Calculated properties

trigonal tantalum molybdenum chromium carbide Ta2Mo3CrC6 (#156), silicon substituting for carbon (site 1 of 6), 1-in-24 replacement
functional: r2SCAN+SOC
remark: doubtful: it includes the strain energy of another functional's geometry
substitutional energy: 3.04 eV

rhombohedral molybdenum bismuth selenide Mo6BiSe8 (#148), neutral molybdenum vacancy, cell size N_atoms = 30
functional: HSE12
N(E) within ~0.4 eV of EF: 0.158 states/eV per atom

tetragonal lanthanum gallium chloride La3Ga4Cl (#140), selenium substituting for chlorine, 1-in-4 replacement
functional: GGA-PBEsol
N(E) within ~0.4 eV of EF: 0.401 states/eV per atom

tetragonal indium aluminum phosphide In2Al3P5 (#119)
functional: HSE
theoretical widest DOS gap near the Fermi level EF: 2.062 eV
theoretical energy gap between occupied and unoccupied states: 2.062 eV

monoclinic scandium palladium silver oxide Sc3PdAg3O8 (#12), neutral scandium-on-silver antisite defect (site 2 of 2), relative to the pure elements, supercell of 30 atoms
functional: SevenNet-l3i5 (machine-learned potential)
ΔEf: -5.49 eV

monoclinic diarsenic triselenide (#14), silicon substituting for arsenic (site 2 of 2), 1-in-16 replacement
functional: r2SCAN+D3(BJ)
theoretical widest DOS gap near the Fermi level EF: 0.800 eV
theoretical energy gap between occupied and unoccupied states: 0.000 eV
expt.: undoped As2Se3 (P21/c): band gap = 1.85 eV

triclinic magnesium cadmium mercury sulfide Mg2Cd2HgS5 (#1), gold substituting for magnesium (site 2 of 2), 1-in-6 replacement
functional: r²SCAN
lattice parameter a: 4.149 Å
b-axis length: 5.695 Å
length of lattice vector c: 10.86 Å
mean dopant-site bond length (CN = 4): 2.501 Å
relative change in mean atomic volume: -0.183 %

CuPt-ordered InGaSb2 (R3m), (11-20) surface, 4.5 Å film
functional: GGA-PBEsol
EA: 3.85 eV

rhombohedral SnGe2Si3N8 (#166), neutral tin-on-silicon antisite defect, cell size N_atoms = 28
functional: DFT-LDA
theoretical widest DOS gap near the Fermi level EF: 1.920 eV
theoretical energy gap between occupied and unoccupied states: 1.920 eV

monoclinic intermetallic Sr3Ag9In2 (#12)
functional: HSE
N(E) within ~0.4 eV of EF: 0.369 states/eV per atom

L21 MnCu2Al, silicon substituting for aluminum, 25% Si doping
functional: GGA-PBEsol
remark: doubtful: the k-mesh, or the interpolation on it, may be too coarse
N(E) within ~0.4 eV of EF: 0.377 states/eV per atom
spin polarization around the Fermi energy: -18.99 %

monoclinic dilanthanum triselenide (La2Se3) (#11), neutral lanthanum interstitial, 30-atom host supercell, Se-rich regime
functional: r²SCAN
ΔEf: 5.11 eV

MgAl2B6, (10-10) film, about 14 Å thick ({11-20} on the underlying hexagonal axes), with Sn for the outermost Al
functional: GGA-PBEsol
mean nearest-neighbor separation: 1.940 Å
separation of the outermost nuclei along the surface normal: 13.28 Å
substituent–host NN distance in the slab: 2.510 Å

trigonal tantalum nickel phosphide TaNi2P2 (#164)
functional: GGA-PBEsol
C33: 309.9 GPa
C44: 57.12 GPa
Voigt-Reuss-Hill Poisson ratio ν_VRH: 0.359
vL (polycrystal): 5.722 km s⁻¹
polycrystalline shear wave velocity: 2.682 km s⁻¹
Debye temperature (elastic): 380.1 K

Ca2MgCu4Si3 (C222)
functional: r2SCAN+SOC
N(E) within ~0.4 eV of EF: 0.384 states/eV per atom

tetragonal Ti5GeSb2 (#140), (101)-oriented surface, 9.2 Å thick film
functional: BEEF-vdW
electron work function: 4.05 eV

orthorhombic Ti3Pt2PdZn2Al (#38), neutral platinum vacancy, relative to the pure elements, supercell of 27 atoms
functional: DFT-LDA
remark: doubtful: it includes the strain energy of another functional's geometry
ΔEf: 4.24 eV

MgH2OCl2 (Pnma), (001) surface, 11.3 Å film
functional: r²SCAN
EA: 2.59 eV

tetragonal intermetallic IrIn5 (#140)
functional: r²SCAN
E_f: -0.18 eV/atom

tetragonal intermetallic Rh2Pt3 (#139)
functional: AM05
theoretical band-gap energy: 0.00 eV

tetragonal rubidium gold carbide RbAuC2 (#123), (110)-oriented surface, 15.8 Å thick film
functional: GGA-PBEsol
valence band maximum below the vacuum level: 4.74 eV

omega-phase titanium, substitutional chromium atom (11-fold site), 1-in-36 replacement
functional: r2SCAN+rVV10
substitutional energy: 1.15 eV

orthorhombic intermetallic TiW5AlCu (#25)
functional: optB88-vdW
N(E) within ~0.4 eV of EF: 0.896 states/eV per atom

SrMnBi2 (C2), neutral Mn vacancy (site 2 of 2), 32-atom cell, from the pure elements
functional: vdW-DF2
remark: doubtful: it includes the strain energy of another functional's geometry
ΔEf: -0.47 eV